Calculated properties

Q: What does DFT (PBEsol) give for La₄Lu₂IrTe₂ (Amm2)?
A: The DOS within ~0.4 eV of EF is 0.901 states/eV per atom, the modulus of rigidity (Hill average) is 26.84 GPa, the E_Hill is 69.73 GPa, the maximum zone-centre phonon frequency ω_max of the modelled cell is 152.7 cm-1, the Poisson's ratio (Hill) is 0.299 and the polycrystalline longitudinal elastic wave velocity vl is 3.216 km s⁻¹.

Q: What does PBEsol+DMFT give for Ni₃Sb (Pm3̄m)?
A: The largest persistent d-electron local moment in the paramagnet is 0.094 μ_B, the max. d-shell μ_inst is 0.981 μ_B and the m*/m_band is 1.487.

Q: What does B3LYP give for CuI (P3̄m1)?
A: The calculated largest Eg near the Fermi energy is 3.350 eV and the calculated highest occupied to lowest unoccupied eigenvalue gap is 3.350 eV.
Experimentally, CuI (sphalerite, F-43m) has a band gap of 3.06 eV (298 K).

Task: estimate the mBEEF result for Si substituting for Al in TaPt6Al (P4/mmm) (1 in 4).
Answer: DOS within ~0.4 eV of EF 0.355 states/eV per atom

Task: estimate the rMS-RPBEl result for the Zr₅FePt₂ (100) surface (Pbam) (10.7 Å thick layer).
Answer: DOS within ~0.2 eV of EF 0.794 states/eV per atom

Task: estimate the MS-B86bl result for the Ta₂AlC (112̄0) surface (R3m) (9.2 Å thick layer).
Answer: workfunction 3.50 eV

Q: What does rSCAN give for the wurtzite CuH (112̄0) surface (7.1 Å thick layer) (remark: doubtful: it includes the strain energy of another functional's geometry)?
A: The surface energy σ is 0.51 J m⁻².

Q: What does HSE06 hybrid DFT give for Mg₁₂Sc (I4/mmm)?
A: The DOS within ~0.4 eV of EF is 0.391 states/eV per atom.

Q: What does PBEsol+U give for Ga substituting for Sn in MnSn2SbO8 (Cmmm) (1 in 4)?
A: The DOS within ~0.4 eV of EF is 0.037 states/eV per atom, the degree of spin polarisation around EF is 97.46 %, the net magnetic moment of the simulation cell (spin only) is 7 μ_B and the largest local magnetic moment (spin contribution) is 3.831 μ_B.

Q: What does DFT (PBEsol) give for ScInTe2 (R-3m)?
A: The elastic modulus C13 is 25.86 GPa, the elastic modulus C33 is 65.93 GPa, the elastic modulus C44 is 35.72 GPa, the Poisson's ratio (Hill) is 0.232, the polycrystalline longitudinal elastic wave velocity vl is 3.450 km s⁻¹ and the shear sound speed (polycrystalline) is 2.037 km s⁻¹.

Q: What does r2SCAN+D3(BJ)-ATM give for S substituting for O (next to 6 Cd) in Cd4HgO5 (C2/m) (1 in 15)?
A: The DOS within ~0.4 eV of EF is 0.269 states/eV per atom.

Q: What does r2SCAN meta-GGA give for the TaAs (101̄0) surface (P6₃/mmc) (8.7 Å thick layer)?
A: The average nearest-neighbor distance ⟨dNN⟩ is 2.535 angstrom, the slab thickness d between the centres of the outermost atoms is 7.894 angstrom and the minimum atomic pair distance r_min is 2.467 angstrom.

Task: estimate the r2SCAN meta-GGA result for PtPdSi (Amm2).
Answer: E_f -0.67 eV per atom

Task: estimate the MACE-MPA-0+D3(BJ) (machine-learned potential) result for Sb substituting for S (site 1 of 3) in Cd2Zn4S3Se3 (P3m1) (1 in 12).
Answer: substitution energy 2.12 eV

Task: estimate the MS1 result for the hexagonal K₃Bi (0001) surface (P6₃/mmc) (10.9 Å thick layer).
Answer: calculated band gap 0.50 eV

Q: What does r2SCAN+rVV10 give for the CsCdAs (100) surface (P4/nmm) (13.8 Å thick layer)?
A: The surface energy σ is 0.49 J m⁻².